transition-state theory on r2SCAN+rVV10 predicts that the reaction C3H9Si* → CH3* + C2H6Si* at a full inhibitor layer of chlorotrimethylsilane (bound by SiMe3Cl → SiC3H9* + Cl*; 2.0 per nm²) on pristine Mo(110) (1.54 nm² cell) (remark: this method missed its lab check on layers' densities and losses; with estimated vibrations) has an Arrhenius parameter E_a for the forward rate constant at 250 °C of 0.42 eV, a log10 A_fwd (pre-exponential in s⁻¹, T = 250 °C) of 13.1, a decadic logarithm of the rate constant for the forward step in s⁻¹ at 250 °C of 9.1 and a log10 of forward reaction events per site per second at 250 °C, disregarding the reverse reaction of 9.1. transition-state theory on r2SCAN+rVV10 predicts that the reaction Ru(PhEt)(Et-chd) → Ru(PhEt)* + Et-chd* (Ru(PhEt)(Et-chd) = (1-ethyl-1,4-cyclohexadiene)(ethylbenzene)ruthenium) at a full inhibitor layer of butanethiol (bound by BuSH → C4H9S* + ½ H2; 6.1 per nm²) on pristine Cu(111) (1.48 nm² cell, gas at 10 Pa) (remark: not checked against measurements; a structure isn't fully relaxed; a surface atom is drawn up, over an unknown barrier; from a constrained structure, not a true saddle; its electronic state is in doubt; with estimated vibrations) has a log10(A / s⁻¹) for the reaction from the adsorbed state at 250 °C of 15.9 and a log10 of the rate constant from the adsorbed state in s⁻¹ at 250 °C of -32.8. transition-state theory on rev-vdW-DF2//r2SCAN+rVV10 gives Mo(CO)6 adsorbed on a full inhibitor layer of 1,2,4-triazole (bound by triazole → C2H2N3* + ½ H2; 5.6 per nm²), less one molecule per cell, on clean (100) surface of TiN (1.78 nm² cell, gas at 10 Pa) (remark: not checked against measurements; with estimated vibrations) a common logarithm of the fraction of sites occupied by the intact molecule at equilibrium at 250 °C, disregarding reactions of -7.0. HSE06-D3(BJ)//r2SCAN+rVV10 gives HfCl4 adsorbed on a full inhibitor layer of p-toluidine (bound by toluidine + OH* → C7H8N* + H2O; 4.2 per nm²) on amorphous HfO2 surface bearing 6.7 OH groups per nm² (1.19 nm² cell) (remark: not checked against measurements; one patch of a glass that a learned potential made) an adsorption energy of the intact molecule, negative when bound of -0.50 eV. r2SCAN+rVV10 gives a full inhibitor layer of aniline (bound by aniline → C6H6N* + H*, opening a bond of the surface) on Si-OH/Ge-H-terminated Si0.5Ge0.5(100), every dimer having OH on its Si and H on its Ge, on alternate sides of the row (1.22 nm² cell, 3.3 molecules per nm²) (remark: this layer may not form) a top of the occupied states of the slab on the absolute (vacuum) energy scale of -4.40 eV and a lowest unoccupied state of the slab, referenced to vacuum of -2.79 eV. r2SCAN+rVV10 gives the reaction Hf(NMe2)4 → C8H23HfN4* + H* (by C-H scission, on the surface's metal atoms; Hf(NMe2)4 = tetrakis(dimethylamido)hafnium) at a full inhibitor layer of aniline (bound by aniline → C6H6N* + ½ H2; 4.0 per nm²) on (2×2) oxygen-covered Ru(0001) surface (¼ ML in threefold hcp sites) (1.76 nm² cell) (remark: not checked against measurements) an apparent barrier (transition state vs. separated reactants) of 0.79 eV, an activation energy E_a referenced to the adsorbed state of 1.51 eV and a change in transition-state energy on inhibition, inhibited minus uninhibited, most favourable site on each surface of 3.33 eV. transition-state theory on optB88-vdW//r2SCAN+rVV10 predicts that the reaction O-[C3H9Si]* + Mn(iPr-amd)2 → O-Mn(iPr-amd)* + [C3H9Si]iPr-amd (Mn(iPr-amd)2 = bis(N,N'-diisopropylacetamidinato)manganese) at a full inhibitor layer of (dimethylamino)trimethylsilane (bound by SiMe3(NMe2) + H* → SiC3H9* + C2H7N; 2.8 per nm²) on amorphous SiO2 with 4.1 OH per nm² (1.45 nm² cell, gas at 10 Pa) (remark: not checked against measurements; a higher saddle may lie on the way; an unconfirmed saddle; one patch of a glass that a learned potential made; the slab has a lower form; with estimated vibrations) has a log10 of the net rate per site in s⁻¹ at 150 °C, for this reaction in the absence of competing ones of -34.7, a log10 of the net rate per site in s⁻¹ at 250 °C, for this reaction in the absence of competing ones of -29.4 and a log10 of the net rate per site in s⁻¹ at 350 °C, for this reaction in the absence of competing ones of -25.7. r2SCAN+rVV10 gives the reaction Ru(tmm)(CO)3 → Ru(tmm)(CO)2* + CO (Ru(tmm)(CO)3 = tricarbonyl(trimethylenemethane)ruthenium) at a full inhibitor layer of ethanol (bound by EtOH + OH* → C2H5O* + H2O; 3.4 per nm²), less one molecule per cell, on amorphous MoO3 with 4.1 OH/nm² (model of the native oxide on Mo) (1.46 nm² cell) (remark: not checked against measurements; from a constrained structure, not a true saddle; one patch of a glass that a learned potential made) an apparent barrier (transition state vs. separated reactants) of 0.95 eV, an activation energy E_a referenced to the adsorbed state of 1.61 eV and a change in transition-state energy on inhibition, inhibited minus uninhibited, most favourable site on each surface of 0.16 eV. r2SCAN+rVV10 predicts that HfCl4 adsorbed on a full inhibitor layer of butylphosphonic acid (bound by BuPO3H2 → PC4H10O3* + ½ H2; 4.8 per nm²), less one molecule per cell, on pristine Pt(111) (1.67 nm² cell) (remark: the reference layer relaxed to a lower form) has a minimum interatomic distance between Cl of the adsorbed molecule and H of the inhibitor layer of 2.14 Å, a minimum interatomic distance between Hf of the adsorbed molecule and O of the inhibitor layer of 2.00 Å, a vertical distance of the precursor's Hf above the undisturbed layer's highest heavy atom of -1.3 Å and a Bader net charge of the adsorbate of -0.17 e. optB88-vdW//r2SCAN+rVV10 predicts that the reaction Ru(PhEt)(Et-chd) → Ru(PhEt)* + Et-chd (with further changes of bonds; Ru(PhEt)(Et-chd) = (1-ethyl-1,4-cyclohexadiene)(ethylbenzene)ruthenium) on 4H-SiC(0001) with each outermost Si atom capped by a single OH (0.98 nm² cell) (remark: not checked against measurements; on the hexagonally stacked one of this polytype's two terraces) has a ΔE_rxn (separated reactants → separated products, surface annealed) of 1.34 eV. transition-state theory on r2SCAN+rVV10 predicts that the reaction HfCl4 → HfCl3* + Cl* at a full inhibitor layer of butanoic acid (bound by nPrCOOH → C4H7O* + O* + ½ H2; 4.0 per nm²) on bare W(110) (1.48 nm² cell, gas at 10 Pa) (remark: not checked against measurements; a lower path may exist; from a constrained structure, not a true saddle; the inhibitors move aside, over an unknown barrier; the top may be a constrained point on the way into the layer; with estimated vibrations) has a log10(A / s⁻¹) for the reaction from the adsorbed state at 250 °C of 13.9. transition-state theory on HSE06-D3(BJ)//r2SCAN+rVV10 gives the reaction MoCl5 → MoCl4* + Cl* at a full inhibitor layer of phenylphosphonic acid (bound by PhPO3H2 + OH* → PC6H6O3* + H2O; 3.6 per nm²) on amorphous Al2O3 surface bearing 7.2 OH groups per nm² (1.11 nm² cell, gas at 10 Pa) (remark: not checked against measurements; a higher saddle may lie on the way; an unconfirmed saddle; one patch of a glass that a learned potential made; the slab has a lower form; with estimated vibrations) a log10 of the rate constant from the adsorbed state in s⁻¹ at 400 °C of -11.6. optB88-vdW//r2SCAN+rVV10 gives the reaction Ru(CO)3(dmbd·H)* + H2 → RuH(CO)3(dmbd·H)* + H* (with that H on an atom that held the fragment) on amorphous WO3 with 4.1 OH per nm² (a model of tungsten's native oxide), carrying the product of O-H* + Ru(dmbd)(CO)3 → O-Ru(CO)3(dmbd·H)* (1.46 nm² cell) (remark: not checked against measurements; a product has no bond to the surface, and might desorb; one patch of a glass that a learned potential made; other bonds change too) a reaction energy from the separated reactants to the adsorbed products of -0.02 eV. transition-state theory on optB88-vdW//r2SCAN+rVV10 gives the reaction MoCl5 → MoCl4* + Cl* at a full inhibitor layer of butylphosphonic acid (bound by BuPO3H2 → PC4H10O3* + H*; 2.8 per nm²), less one molecule per cell, on wurtzite-type CoO(0001) surface with a bridging OH coverage of 5.7 nm⁻² (model of the native oxide of Co) (1.40 nm² cell, gas at 10 Pa) (remark: not checked against measurements; a surface atom is drawn up, over an unknown barrier; from a constrained structure, not a true saddle; in the adsorbed product the ligand only bridges to the surface; its electronic state is in doubt; this method nearly closes the oxide's gap; with estimated vibrations) a log10(k_−1/s⁻¹) for the reverse step at 400 °C of 8.2. rev-vdW-DF2//r2SCAN+rVV10 gives the reaction N-[C6H12BO2]* + Hf(NMe2)4 → N-Hf(NMe2)3* + [C6H12BO2]NMe2 (Hf(NMe2)4 = tetrakis(dimethylamido)hafnium) at a full inhibitor layer of pinacolborane (bound by HBpin + H* → BC6H12O2* + H2; 1.7 per nm²), less one molecule per cell, on a-Si3N4 with 4.3 NH2/nm² and 4.3 NH/nm² (1.16 nm² cell) (remark: not checked against measurements; crowded by its periodic images; its edge-sharing tetrahedra may be unusually reactive; one patch of a glass that a learned potential made; the slab has a lower form) an activation energy E_a referenced to the adsorbed state of 2.34 eV.